First-principles data

[r2SCAN+rVV10 with HSE06 band edges] film of Ir (001) on SnO2 (110): Schottky barrier Φ_n = 0.0392 eV
[r2SCAN] titanium rhodium arsenide TiRhAs (space group No. 62): E_form = -1.0 eV per atom
[r2SCAN+rVV10] monoclinic Ni3Sn4 (001)/cubic SrTiO3 (100) (remark: this method failed a lab check: work of separation): work per unit area to separate the interface into two free surfaces = 1.26 J/m2
[r2SCAN+rVV10] monolayer ZrS2 on RhTe2: unrelaxed work of adhesion = 0.282 J/m2, vertical distance between the monolayer and the surface = 3.28 angstrom, contact work function = 5.17 eV, vacuum level change (sheet-covered minus bare surface) = 0.186 eV
[r2SCAN+rVV10 with HSE06 band edges] Fm-3m Xe(110) on P63/m Ba4Ta2O9(0001): valence band offset ΔE_v (positive if lower in the substrate) = -3.37 eV, conduction band offset ΔE_c (positive if lower in the substrate) = -2.00 eV
[r2SCAN+rVV10] Fm-3m Pt(100) on F-43m InAs(100) (remark: this method failed a lab check: work of separation): work per unit area to separate the interface into two free surfaces = 3.61 J/m2
[r2SCAN+rVV10 with HSE06 band edges] rock-salt MgO (100)/tetragonal AlInAs2 (100) [zincblende (110)] heterostructure, coincidence cell 2: valence band offset ΔE_v (positive if lower in the substrate) = -2.62 eV, conduction band offset ΔE_c (positive if lower in the substrate) = 2.67 eV
[r2SCAN with hybrid band edges] a-Zr0.6Al0.4O1.8 on top of 4H-SiC (remark: a learned potential made the glass; this method failed a lab check: barrier for electrons): conduction band offset ΔE_c (positive if lower in the semiconductor) = 0.502 eV
[r2SCAN] kesterite CZTS: net magnetic moment μ = 0.0 μB per atom
[r2SCAN+rVV10] rhombohedral B6P (0001)/SiC (111)B (F-43m), coincidence cell 2: work per unit area to separate the interface into two free surfaces = 5.30 J/m2, d_min (film–substrate) = 1.62 angstrom, interface dipole barrier = -0.316 eV
[r2SCAN] zirconium rhenium osmium silicide Zr3ReOsSi2 (space group No. 109): net magnetic moment μ = 0.0 μB per atom
[r2SCAN+rVV10 with HSE06 band edges] P63mc AlN(10-10) on R-3m CuGaO2(11-20): valence band offset ΔE_v (positive if lower in the substrate) = -0.318 eV, conduction band offset ΔE_c (positive if lower in the substrate) = 2.89 eV
[r2SCAN+rVV10 with HSE06 band edges] I4/m Nb5Se4(110) on Fm-3m NaCl(100) (remark: this method failed a lab check: a barrier's change between two metals on one substrate): Schottky barrier Φ_n = 2.29 eV, Schottky barrier Φ_p = 4.39 eV
[r2SCAN+rVV10 with HSE06 band edges] fluorite-type NiSi2 (111) contact to rhombohedral InGaZnO4 (11-20) (remark: this method failed a lab check: a barrier's change between two metals on one substrate): Schottky barrier Φ_n = -0.131 eV, Schottky barrier Φ_p = 3.12 eV
[r2SCAN+rVV10] Fm-3m MgO(100) on P63/mmc CuAlO2(10-10): work per unit area to separate the interface into two free surfaces = 0.745 J/m2, d_min (film–substrate) = 2.19 angstrom, interface dipole barrier = -0.198 eV
[r2SCAN+rVV10 with HSE06 band edges] hexagonal Ru7B3 (0001) contact to cubic CdF2 (111) (remark: this method failed a lab check: a barrier's change between two metals on one substrate): Schottky barrier Φ_n = 0.391 eV, Schottky barrier Φ_p = 4.83 eV